HSE06 ΔSCF on r²SCAN+rVV10 geometries run on InGaZnO4 (amorphous, bare surface), surface Zn atom (bonded to 3 O, and to Cl of the adsorbate; 1.7 Å below the adsorbate-free surface's top heavy atom) beside intact adsorbed Si2Cl6, adsorbed at a surface density of 0.86 × 10¹⁴ per cm² (remark: its lab check passed, but had no case like this; one small patch, and a learned potential made the glass; at best metastable, as a reacted form is lower) finished: Zn 2p3/2 core-level shift with respect to the substrate line = 0.48 eV
r²SCAN ΔSCF on r²SCAN+rVV10 geometries run on hydroxylated w-ZnO(0001) with a bridging OH coverage of 5.6 nm⁻², surface Zn atom (bonded to 4 O; 1.2 Å below the adsorbate-free surface's top heavy atom; one of 2 alike) beside the adsorbed product of the step O-H* + ZnEt2 → O-ZnEt* + C2H6, adsorbed at a surface density of 0.92 × 10¹⁴ per cm² (remark: its lab check passed, but had no case like this; the slab has an unscreened polarization field; the slab's own field lowers the top's lines by roughly 0.2 eV against the substrate's; the product may have lower forms) finished: Zn 2p3/2 core-level shift with respect to the substrate line = 0.32 eV, initial-state part of BE(Zn 2p3/2) − BE(substrate Zn 2p3/2) = 0.20 eV